Computed values

[hybrid DFT (HSE06)] TlSmTe2 [R-3m] (remark: 4f levels left out): computed minimum direct energy gap = 1.82 eV, computed band gap in the presence of spin-orbit coupling = 0.81 eV, computed SOC-corrected minimum direct gap = 1.65 eV
[DFT (r2SCAN)] K2(HCO3)F·H2O [P21/m]: CBM effective mass = 0.61 m_e
[DFT (r2SCAN)] Pd3PtAs8 [R-3] (remark: metallic, and in good metals electrons carry most of the heat): K/G = 1.75, vl = 5.19 km s⁻¹, transverse acoustic velocity = 2.96 km s⁻¹, mean acoustic wave velocity = 3.29 km s⁻¹, Debye characteristic temperature = 372 K, minimum lattice contribution to the thermal conductivity = 0.89 W/(m·K)
[r2SCAN+U] PtCr2O6 [Pnnm]: plasma frequency = 1.12 eV, RMS Fermi velocity = 1.84 ×10⁵ m/s, resistivity–mean free path product (ρλ) = 79.2 ×10⁻¹⁶ Ω m², plasma frequency along the direction where it is lowest = 0.37 eV, maximum plasma frequency = 1.56 eV, electrical resistivity times electron mean free path (ρ·λ) for transport along the best axis = 41.1 ×10⁻¹⁶ Ω m²
[DFT (r2SCAN)] W7Cr [R-3m]: electron occupation of the 5d subshell per tungsten atom = 4.9, centroid of the occupied W 5d PDOS (EF = 0) = -3.23 eV, electron occupation of the 3d subshell per chromium atom = 5.1, centroid of the occupied Cr 3d PDOS (EF = 0) = -2.25 eV
[r2SCAN+rVV10] C6H18HgMnN4Sb2Se5 [P-1]: closest N–H contact distance = 1.02 Å, closest H–C contact distance = 1.09 Å, closest N–C contact distance = 1.47 Å, closest N–Mn contact distance = 2.16 Å, closest Sb–Se contact distance = 2.56 Å, closest Mn–Se contact distance = 2.59 Å
[r2SCAN+U] MnO(SeO4) [C2/c]: Vzz at the Mn nucleus = -16.3 ×10²¹ V/m², asymmetry parameter of the electric field gradient at Mn = 0.07, magnitude of the Mn quadrupole coupling constant = 130 MHz, highest zero-field quadrupole resonance frequency of the Mn nuclei = 39.0 MHz, Vzz at the Se nucleus = 2.13 ×10²¹ V/m², asymmetry parameter of the electric field gradient at Se = 0.70
[r2SCAN with spin–orbit coupling] In2O3 [Pnma]: spin-orbit-induced spin splitting in the valence band = 0.00 meV, coefficient α of the SOC-induced valence-band spin splitting = 0.00 eV Å, spin splitting of the conduction band = 0.00 meV, spin-splitting strength α in the conduction band = 0.00 eV Å